First-principles data

- VSbO$_{5}$ (C2/c), (100)-oriented surface, O termination above O and VSbO: r²SCAN surface energy σ 0.8 J m-2
- HfZrO$_{4}$ (Pc), aluminum–hydrogen complex (Al$_{\mathrm{Hf}}$–H$_{\mathrm{i}}$), long-range-ordered alloy: r²SCAN (+/0) level relative to the valence band maximum -0.10 eV, (0/2-) level relative to the valence band maximum 3.57 eV
- Ca$_{5}$AuZn$_{2}$ (I4/mcm), (110)-oriented surface, a half-occupied layer of Ca$_{2}$Au$_{2}$ termination above 2 Ca: r²SCAN surface energy σ 0.8 J m-2
- Sr6YMn(BO3)6 (P-1), (3-10) surface, ending in 2 O over O, from the bulk band edges: HSE06 ionisation energy 6.0 eV